DFT results

HISS predicts that V_O–N complex near the a-SiO$_2$/a-InGaZnO$_4$ interface (5.6 angstroms inside the SiO$_2$ (amorphous) from interface 1) (remark: one site in one model; includes a wider rearrangement of the stack; an unsure charge correction; the same calculation in HSE06 missed its lab check) has an E$_t$ − E$_v$ (+3/+2), a-InGaZnO$_4$ of 1.59 eV. HSE06 hybrid DFT predicts that defect complex of N_O and F near the interface of amorphous Al$_2$O$_3$ on amorphous InGaZnO$_4$ (2.5 angstroms inside the InGaZnO$_4$ (amorphous) from interface 1) (remark: one site in one model; a metastable level; includes a wider rearrangement of the stack; this method missed its lab check) has an E$_t$ − E$_v$ (+2/+1), a-InGaZnO$_4$ of 1.49 eV.